First-principles data

## 3C-SiC (F-43m), C on Si's site next to N on C's site, 3C polytype, charge +1, C3v symmetry, atom: the defect's N, with 3 Si as neighbours
r2SCAN meta-GGA results
single-atom spring constant k_max along the stiffest direction with all other atoms clamped: 27.3 eV/Å²
middle eigenvalue of the on-site force-constant matrix with all other atoms held fixed: 27.1 eV/Å²
smallest eigenvalue of the on-site force-constant matrix with all other atoms held fixed: 11.7 eV/Å²

## polar o-HfO2 with 6.25% of the cations replaced by Sc and 1.56% of the O sites left vacant as compensation, (111) epitaxial film, biaxial strain of +2%, alloy modelled by one Hf30Sc2O63 SQS, spatially uniform switching where the spacer layers turn polar and the polar layers turn into spacers
r2SCAN meta-GGA results
remark: not checked against measurements; another path to the same state is lower
switching barrier Eb: 51.0 meV per formula unit

## HF2⁻-induced splitting of the B–O bond in the borosilicate glass model B(OH)2-OSi(OH)3 under aqueous conditions, +1 explicit H2O, [etchant] = 1 M, associative route
ωB97M-V/SMD//B3LYP-D4 results
remark: this method missed its lab check; with so few waters the separated reactants lie too high, so the etchant seems too reactive
electronic complexation energy (reactant complex minus separated reactants): -60.5 kJ/mol
ΔE_elec of TS1 (B–F formation, H transfer) vs. separated reactants: -30.5 kJ/mol
electronic energy of INT (adduct) relative to infinitely separated reactants: -65.5 kJ/mol
electronic energy of TS2 (B-O bond cleavage and H transfer) relative to the separated reactants: -18.1 kJ/mol
electronic energy of the post-reactive complex measured from the reactants at infinite separation: -90.1 kJ/mol

## cubic Y2O3 (Ia-3), pair made of an aluminum-for-yttrium substitution and an aluminum-for-yttrium substitution (Al_Y–Al_Y), charge -1, spin 1/2, on the Y site with 6 O at a mean 2.28 Å and the Y site with 6 O at a mean 2.28 Å, about C1 symmetry, nucleus: Y with 6 O at 2.23 to 2.39 Å, 3.76 Å from the atom with the most spin
HSE06 hybrid DFT results
atomic spin population (Voronoi partitioning): 0.180 electrons
atomic s spin population ρs (PAW sphere): 0.009 electrons
l = 1 component of the spin population in the atom's PAW sphere: 0.031 electrons
d-projected spin magnetization within the atom's PAW sphere: 0.075 electrons
f-electron spin density integrated over the atomic PAW sphere: 0.004 electrons

## gas-phase ion-pair formation e⁻ + WCl5(NHtBu) → WCl4(NHtBu)⁺ + Cl⁻ + e⁻
PBE0-D3(BJ)//ωB97X-D3(BJ) results
remark: not checked against measurements
thermochemical reaction threshold ΔE(0 K): 6.30 eV

## α-cristobalite SiO2(101) with 4.9 Q³ silanols/nm², C atom (in a molecule with no bond to the surface; bonded to H and 2 C; one of 3 alike) of intact adsorbed pyridine, adsorbed at an areal density of 0.61/nm²
r2SCAN ΔSCF on r2SCAN+rVV10 geometries results
remark: not checked against measurements
C 1s core-level shift relative to C bonded to H and 2 C in gas-phase pyridine, averaged over 3 such atoms: -0.02 eV
initial-state part of the C 1s shift (relative to C bonded to H and 2 C in gaseous pyridine, a mean over 3 such atoms): 0.63 eV
final-state (screening) part of the C 1s shift (relative to C bonded to H and 2 C in gaseous pyridine, a mean over 3 such atoms): -0.65 eV

## bare W(110), band of the Hf-Cl stretch of Cl bonded to Hf (one mode per cell) at the reacting site after the step HfCl4 → HfCl3* + Cl*, 1.1 nm² cell
r2SCAN+rVV10 results
remark: such values missed their lab check in r2SCAN+rVV10; the product may have lower forms
harmonic frequency ω: 366 cm⁻¹

## Ge-I, indium–vacancy pair (Vac_Ge–In_Ge), at the measured lattice, charge 0, spin 1/2, about C2h symmetry, nucleus: Ge with 4 Ge at 2.44 to 2.45 Å, 4.13 Å from the atom with the most spin, mean of 4 alike
PBEsol on HSE06 geometries results
remark: probably depends on the cell's size; sensitive to the k-mesh
atomic spin population (Voronoi partitioning): 0.011 electrons

## clean Si(001)-2×1, band of the Ge-B stretch of BH2 bonded to two Ge (the higher in wavenumber of 2 such; one mode per cell) at the reacting site after the step BH3(g) → BH2* + H* (at the two atoms of one dimer (bare Ge and bare Ge)), 2.4 nm² cell
rev-vdW-DF2 results
remark: the product may have lower forms
harmonic frequency ω: 573 cm⁻¹

## amorphous In-Ga-O with In:Ga = 1:1, O atom (bonded to 3 Ga; 3.95 Å from the defect) at an O vacancy (charge 0; the missing O was bonded to 3 Ga; nearest metals Ga at 1.4 Å, Ga at 1.9 Å, Ga at 2.3 Å, In at 3.4 Å and Ga at 3.7 Å)
LAK on r2SCAN geometries results
remark: such values missed their lab check; a learned potential made the glass
¹⁷O C_Q: 5.85 MHz

## rutile SnO2, pair made of an oxygen vacancy defect and a zinc-for-tin substitution (Vac_O–Zn_Sn), charge +1, spin 1/2, about Cs symmetry, nucleus: Sn with 6 O at 2.06 to 2.08 Å, 4.82 Å from the atom with the most spin, mean of 2 alike
r2SCAN on HSE06 geometries results
remark: the isotropic part lacks core polarization
isotropic component of the tin-119 hyperfine tensor: 21.0 MHz
¹¹⁹Sn dipolar hyperfine coupling T (A∥ = a_iso + 2T): -0.67 MHz

## ferroelectric LiNbO3, erbium-for-lithium substitution (Er_Li)
DD-RSH-CAM results
PL FWHM (300 K, hole capture, initial charge +1): 0.66 eV